First-principles data

With r²SCAN with a full core hole, we obtain for an O atom (of a hydroxyl; neighbours In at 2.18 Å (which has 6 O), In at 2.19 Å (6 O), In at 2.27 Å (5 O); H at 0.984 Å; 0.98 Å from the defect) at interstitial H (charge +1; as a hydroxyl; nearest metals In at 2.3 Å, In at 2.5 Å, In at 2.6 Å, Ga at 2.6 Å and In at 3.2 Å) in amorphous mixed oxide of indium, gallium and zinc in the atomic proportions 5:1:3 (remark: such values missed their lab check; a learned potential made the glass) a shift of the onset of the O K-edge absorption (relative to the same atom without the defect) of 2.24 eV and a shift of the centroid of the O K-edge absorption (relative to the same atom without the defect) of 0.92 eV.
Calculations on an O atom (neighbours Ga at 1.87 Å (which has 4 O), In at 2.07 Å (5 O), In at 2.13 Å (4 O); 3.26 Å from the defect) at an O vacancy (charge 0; the missing O was bonded to 2 In and 1 Ga; nearest metals In at 1.9 Å, In at 1.9 Å, Ga at 3.0 Å, In at 3.1 Å and Ga at 3.5 Å) in amorphous InGaZnO4 with r²SCAN with half a core hole (remark: such values missed their lab check; a learned potential made the glass) yield a shift of the onset of the O K-edge absorption (relative to the same atom without the defect) of -1.01 eV and a shift of the centroid of the O K-edge absorption (relative to the same atom without the defect) of 0.20 eV.